Calculated properties

Crystal; Case; Theory; Remark; Result
the aqueous cleavage of the Si-N bond of Si(NHSiH3)2(OH)-NHSiH3 (a cluster model of silicon nitride) by acid hydrolysis with H3O⁺; 3 further explicit waters, etchant at 1 mol/L, associative path; ωB97M-V/C-PCM//B3LYP-D4; "this method missed its lab check; the change with temperature is unreliable; ωB97M-V's Si-N barriers are far below those from measured etch rates"; "log10 of the per-bond transition state theory rate in s⁻¹ at 80 °C in 1 M etchant 4.9; log10 of the per-bond transition state theory rate in s⁻¹ at 160 °C in 1 M etchant 4.6"
the aqueous cleavage of the Si-Si bond of SiH2(OH)-SiH2OH (a cluster model of silicon) by F⁻; 3 further explicit waters, etchant at 1 mol/L, associative path; ωB97M-V/C-PCM//B3LYP-D4; "this method missed its lab check; the change with temperature is unreliable"; log10 of the per-bond transition state theory rate in s⁻¹ at 80 °C in 1 M etchant 3.5
Si-N cleavage reaction in the SiN_x wet etch by aqueous H3PO4 (model cluster SiH(OH)2-NHSiH3); associative attack at 1 molar etchant, with 3 more water molecules included explicitly; LC-ωPBE-D3(BJ)/SMD//B3LYP-D4; "this method missed its lab check; the change with temperature is unreliable; ωB97M-V's Si-N barriers are far below those from measured etch rates"; "log10 of the per-bond transition state theory rate in s⁻¹ at 80 °C in 1 M etchant 5.0; log10 of the per-bond transition state theory rate in s⁻¹ at 160 °C in 1 M etchant 4.4"
breaking of the Si-N bond of the SiN_x model cluster Si(NHSiH3)2F-NHSiH3 by the HF/H3O⁺ pair in water; 3 extra explicit H2O, [preassociated etchant] = 1 M, associative mechanism; r2SCAN-D4/SMD//B3LYP-D4; "this method missed its lab check; the change with temperature is unreliable; ωB97M-V's Si-N barriers are far below those from measured etch rates"; log10 of the Eyring rate constant per bond (s⁻¹) at 80 °C and 1 M preassociated etchant 6.5
the aqueous cleavage of the Si-Si bond of Si(SiH3)2(OH)-SiH3 (a cluster model of silicon) by water (helped by ethylenediamine); 3 further explicit waters, etchant at 1 mol/L, associative path; ωB97M-V/C-PCM//B3LYP-D4; "this method missed its lab check; the change with temperature is unreliable"; log10 of the per-bond transition state theory rate in s⁻¹ at 80 °C in 1 M etchant 4.0
NH3-assisted hydrolysis of the Si–H bond of the silicon cluster model SiH(SiH3)2-H in aqueous solution; associative attack at 1 molar etchant, with 3 more water molecules included explicitly; LC-ωPBE-D3(BJ)/SMD//B3LYP-D4; "this method missed its lab check; the change with temperature is unreliable"; log10 of the per-bond transition state theory rate in s⁻¹ at 80 °C in 1 M etchant -2.1
H3PO4-facilitated splitting of the Si–N linkage of Si(NH2)F2-NH2 (a molecular model of silicon nitride) by water in aqueous media; associative attack at 1 molar etchant, with 3 more water molecules included explicitly; ωB97M-V/C-PCM//B3LYP-D4; "this method missed its lab check; the change with temperature is unreliable; ωB97M-V's Si-N barriers are far below those from measured etch rates"; "log10 of the per-bond transition state theory rate in s⁻¹ at 80 °C in 1 M etchant 3.1; log10 of the per-bond transition state theory rate in s⁻¹ at 160 °C in 1 M etchant 4.8"
H3PO4-facilitated splitting of the Si–N linkage of Si(NH2)2F-NH2 (a molecular model of silicon nitride) by water in aqueous media; associative attack at 1 molar etchant, with 3 more water molecules included explicitly; PBE0-D3(BJ)/SMD//B3LYP-D4; "this method missed its lab check; the change with temperature is unreliable; ωB97M-V's Si-N barriers are far below those from measured etch rates"; "log10 of the per-bond transition state theory rate in s⁻¹ at 80 °C in 1 M etchant -1.6; log10 of the per-bond transition state theory rate in s⁻¹ at 160 °C in 1 M etchant 1.0"
reaction in which the OH⁻ anion, accompanied by the N(CH3)4⁺ cation, splits the Si–O bond of Si(CH3)3–OSiH3 (a cluster model of a low-permittivity organosilicate) in water; 3 extra explicit H2O, [preassociated etchant] = 1 M, associative mechanism; PBE0-D3(BJ)/SMD//B3LYP-D4; "this method missed its lab check; the change with temperature is unreliable"; log10 of the Eyring rate constant per bond (s⁻¹) at 80 °C and 1 M preassociated etchant 0.3
aqueous cleavage of the Si-O bond of SiF2-O in the ring SiF2O(SiH2O)4 (a cluster model of SiO2) by H3PO4; associative attack at 1 molar etchant, with 3 more water molecules included explicitly; PBE0-D3(BJ)/SMD//B3LYP-D4; "this method missed its lab check; the change with temperature is unreliable"; "log10 of the per-bond transition state theory rate in s⁻¹ at 80 °C in 1 M etchant 3.7; log10 of the per-bond transition state theory rate in s⁻¹ at 160 °C in 1 M etchant 3.3"
the aqueous cleavage of the Si-C bond of Si(OSiH3)(OH)2-CH3 (a cluster model of a low-k organosilicate) by acid hydrolysis with H3O⁺; 3 further explicit waters, etchant at 1 mol/L, dissociative path; DLPNO-CCSD(T)/CBS//B3LYP-D4 plus ωB97M-V/SMD solvation; "this method missed its lab check; the change with temperature is unreliable; probably too high, as the hydronium must stay beside the bond"; "log10 of the per-bond transition state theory rate in s⁻¹ at 80 °C in 1 M etchant -16.1; log10 of the per-bond transition state theory rate in s⁻¹ at 160 °C in 1 M etchant -12.6"
aqueous cleavage of the Si-O bond of Si(OH)2-O in the ring Si(OH)2O(SiH2O)3 (a cluster model of SiO2) by acid hydrolysis with H3O⁺; associative attack at 1 molar etchant, with 3 more water molecules included explicitly; ωB97M-V/C-PCM//B3LYP-D4; "this method missed its lab check; the change with temperature is unreliable; probably too high, as the hydronium must stay beside the bond"; "log10 of the per-bond transition state theory rate in s⁻¹ at 80 °C in 1 M etchant -3.4; log10 of the per-bond transition state theory rate in s⁻¹ at 160 °C in 1 M etchant -2.4"
cleavage of the Sc–N bond by HCl in water for the Sc(OH)2(H2O)-NHSc(OH)2(H2O) cluster model of ScN; route starting with metal binding of the new group, in 1 M pre-associated etchant with 3 extra explicit solvent waters; ωB97M-V/C-PCM//B3LYP-D4; "this method missed its lab check; the change with temperature is unreliable; the metal has fewer neighbors than in many solids, so may react far more easily than its film; the metal may hold too few waters; ωB97M-V's barriers on metals are below measured ones; forms with a further bridge, which can be much lower, were left out"; log10 of the Eyring rate constant per bond (s⁻¹) at 80 °C and 1 M preassociated etchant 2.1
the aqueous cleavage of the Ge-H bond of GeH(GeH3)2-H (a cluster model of germanium) by OH⁻; 1 further explicit water, etchant at 1 mol/L, direct path with no adduct; ωB97M-V/C-PCM//B3LYP-D4; "this method missed its lab check; the change with temperature is unreliable; with so few waters the separated reactants lie too high, so the etchant seems too reactive; ωB97M-V's barriers for Ge and SiGe are far above those from measured etch rates"; log10 of the per-bond transition state theory rate in s⁻¹ at 80 °C in 1 M etchant -1.2
Ge–H bond-breaking reaction between HF and the GeH(GeH3)2–H cluster model of Ge in water; with 2 extra water molecules treated explicitly, 1 mol L⁻¹ etchant, direct pathway involving no adduct; PBE0-D3(BJ)/SMD//B3LYP-D4; "this method missed its lab check; the change with temperature is unreliable; ωB97M-V's barriers for Ge and SiGe are far above those from measured etch rates"; log10 of the per-bond transition state theory rate in s⁻¹ at 80 °C in 1 M etchant -10.3
the aqueous cleavage of the Si-H bond of Si(SiH3)F2-H (a cluster model of silicon) by HF; 3 further explicit waters, etchant at 1 mol/L, associative path; DLPNO-CCSD(T)/CBS//B3LYP-D4 plus ωB97M-V/SMD solvation; "this method missed its lab check; the change with temperature is unreliable"; log10 of the per-bond transition state theory rate in s⁻¹ at 80 °C in 1 M etchant 2.9
wet-etch reaction in which HCl in water breaks the Si-Si bond of silicon modeled as a SiH2(SiH3)-SiH3 cluster; microsolvated by 3 additional H2O, c(preassociated etchant) = 1 mol/L, direct path without an adduct; LC-ωPBE-D3(BJ)/SMD//B3LYP-D4; "this method missed its lab check; the change with temperature is unreliable"; log10 of the Eyring rate constant per bond (s⁻¹) at 80 °C and 1 M preassociated etchant -8.1
aqueous cleavage of the Hf-O bond of HfF3-OSi(OH)3 (a cluster model of a silicate of Hf) by acid hydrolysis with H3O⁺; extra explicit H2O: 3, etchant: 1 mol/L, reaction type: hydrolysis; LC-ωPBE-D3(BJ)/SMD//B3LYP-D4; "this method missed its lab check; the change with temperature is unreliable; the metal has fewer neighbors than in many solids, so may react far more easily than its film; the metal may hold too few waters; ωB97M-V's barriers on metals are below measured ones; forms with a further bridge, which can be much lower, were left out"; "log10 of the per-bond transition state theory rate in s⁻¹ at 80 °C in 1 M etchant 8.1; log10 of the per-bond transition state theory rate in s⁻¹ at 160 °C in 1 M etchant 8.9"
the aqueous cleavage of the Si-O bond of SiF3-OGe(OH)3 (a cluster model of SiGe's oxide) by OH⁻; 3 further explicit waters, etchant at 1 mol/L, associative path; ωB97M-V/C-PCM//B3LYP-D4; "this method missed its lab check; the change with temperature is unreliable"; log10 of the per-bond transition state theory rate in s⁻¹ at 80 °C in 1 M etchant 2.3
Si-N cleavage reaction in silicon nitride wet etching by aqueous OH⁻ (model cluster Si(NH2)2F-NHSiH3); associative attack at 1 molar etchant, with 3 more water molecules included explicitly; DLPNO-CCSD(T)/CBS//B3LYP-D4 plus ωB97M-V/SMD solvation; "this method missed its lab check; the change with temperature is unreliable; ωB97M-V's Si-N barriers are far below those from measured etch rates"; log10 of the per-bond transition state theory rate in s⁻¹ at 80 °C in 1 M etchant 2.8
aqueous cleavage of the Si-H bond of Si(OSiH3)3-H (a cluster model of silicon's native oxide) by F⁻ with NH4⁺; 3 extra explicit H2O, [preassociated etchant] = 1 M, associative mechanism; ωB97M-V/C-PCM//B3LYP-D4; "this method missed its lab check; the change with temperature is unreliable; B3LYP-D4 and ωB97M-V disagree, so the saddle may be misplaced"; log10 of the Eyring rate constant per bond (s⁻¹) at 80 °C and 1 M preassociated etchant -0.6
aqueous cleavage of the Si-N bond of SiCl(OH)2-NHSiH3 (a cluster model of nitride with leftover Cl) by OH⁻; associative attack at 1 molar etchant, with 3 more water molecules included explicitly; LC-ωPBE-D3(BJ)/SMD//B3LYP-D4; "this method missed its lab check; the change with temperature is unreliable; a lower path may exist; ωB97M-V's Si-N barriers are far below those from measured etch rates"; log10 of the per-bond transition state theory rate in s⁻¹ at 80 °C in 1 M etchant 2.6
oxidation by aqueous HO2⁻ of the Si–H bond in silicon modeled as a Si(SiH3)(OH)2–H cluster; stepwise oxidative pathway, 1 M etchant, 3 added explicit waters; ωB97M-V/C-PCM//B3LYP-D4; "this method missed its lab check; the change with temperature is unreliable"; log10 of the per-bond transition state theory rate in s⁻¹ at 80 °C in 1 M etchant 4.0
aqueous cleavage of the B-O bond of B(OH)2-OPO(OH)2 (a cluster model of borophosphosilicate glass) by water (helped by H3PO4); associative attack at 1 molar etchant, with 3 more water molecules included explicitly; ωB97M-V/C-PCM//B3LYP-D4; "this method missed its lab check; the change with temperature is unreliable"; "log10 of the per-bond transition state theory rate in s⁻¹ at 80 °C in 1 M etchant 6.5; log10 of the per-bond transition state theory rate in s⁻¹ at 160 °C in 1 M etchant 5.5"